TeI4 (I41/amd): theory against experiment

Lattice constant c. Calculations give 11.71 Å with HSEsol, 12.01 Å with r²SCANh, 12.28 Å with vdW-DF2, 12.26 Å with GGA-PBE, 11.54 Å with HSE06+D3, 11.66 Å with vdW-DF3-opt2, 12.15 Å with HSE, 11.97 Å with SCAN, 11.38 Å with LDA, 12.17 Å with PBE0, 11.77 Å with OFR2, 11.86 Å with r²SCAN+D3, 11.66 Å with GGA-PBEsol and 12.08 Å with r²SCAN. In the lab it is 11.2 Å (tetragonal, X-ray diffraction).

Lattice constant a. Calculations give 18.29 Å with PBE0, 16.8 Å with GGA-PBEsol, 16.38 Å with LDA, 16.59 Å with HSE06+D3, 17.64 Å with vdW-DF2, 16.79 Å with PBE+D3, 18.26 Å with GGA-PBE, 17.49 Å with r²SCANh, 16.84 Å with optB86b-vdW, 16.73 Å with vdW-DF-cx, 18.26 Å with HSE, 17 Å with r²SCAN+D3, 16.96 Å with optB88-vdW and 17.37 Å with r²SCAN. Measurements give 16.12 Å (tetragonal, X-ray diffraction).

Density. Calculations give 4.935 g/cm³ with r²SCAN+D3(BJ). In the lab it is 5.7 g/cm³ (tetragonal).